Calculated properties

| Compound | Symmetry | Case | Theory | Remark | Result |
|---|---|---|---|---|---|
| gallium aluminum antimonide GaAlSb2 | I-42d | - | HSE | - | calculated widest gap near the Fermi level 1.452 eV; calculated gap between filled and empty levels 1.452 eV |
| Pb2CdSe2Te (0 1 0) surface | Immm | 12.1 Å thick film | GGA-PBEsol | - | surface energy 0.20 J/m² |
| K2PdTe2 | Immm | - | DFT-LDA | doubtful: the gap is so narrow that the bands may be inverted | mean electron mass 0.34 electron masses |
| rubidium sodium bromide Rb2Na3Br5 | C2/m | neutral Rb vacancy defect, 30-site supercell | r²SCAN+rVV10 | - | net spin moment of the cell 1 μB; largest spin moment on one atom 0.115 μB |
| intermetallic Fe3Co4 | - | (001)-oriented slab, t_film ≈ 10 Å, surface ∥ parent {100}_cubic, outermost Co → Ni | WC | - | density of states within about 0.2 eV of the Fermi level 0.995 states/eV per atom; spin polarisation near the Fermi level -71.28 %; largest spin moment on one atom 2.737 μB |
| intermetallic Ca2Pd3Ga | R-3m | neutral Ga-on-Pd antisite defect, 24-site supercell | GGA-PBEsol | - | density of states within about 0.4 eV of the Fermi level 0.426 states/eV per atom |
| barium calcium zinc phosphide BaCaZnP2 | Cmc2_1 | (1 0 0) facet, 4.2 Å thick film | optPBE-vdW | doubtful: it includes the strain energy of another functional's geometry | surface energy 0.82 J/m² |
| BaZnO2 | Pna21 | (010) surface, 7.3 Å film | HSE12 | - | calculated smallest direct gap 3.974 eV |
| calcium nickel silicide CaNiSi3 | I4mm | (1 0 0) facet, 8.1 Å thick film | HSE12s | - | calculated band gap 0.00 eV |
| lithium calcium iodide Li2CaI4 | C2/m | (1 1 0) facet, 13.0 Å thick film | GGA-PBEsol | - | electron affinity 2.73 eV |
| LaRh6Si3Sb | P-6m2 | - | r²SCAN | - | density of states within about 0.4 eV of the Fermi level 0.394 states/eV per atom |
| Pb3Sn3Se2Te4 | Cm | neutral Pb vacancy defect (site 1 of 3), 36-atom supercell, elemental reference states | HSE | doubtful: it includes the strain energy of another functional's geometry | defect formation energy 1.62 eV |
| Zn2SiO5 | Cm | Cu substitutional on Zn, substituted fraction x = 1/8 | GGA-PBEsol | - | calculated gap between filled and empty levels 0.383 eV |
| hafnium titanium nickel silicide HfTiNi2Si2 | R3m | (11-20) facet, 4.0 Å thick film | DFT-LDA | - | ionization potential 4.22 eV |
| celestine (SrSO4) | - | (0 0 1) facet, 10.3 Å thick film | GGA-PBEsol | - | electron affinity 1.71 eV |
| tantalum ruthenium nitride Ta2RuN3 | P-62m | (10-10) facet, 8.9 Å thick film | HSE12 | - | density of states within about 0.2 eV of the Fermi level 0.246 states/eV per atom |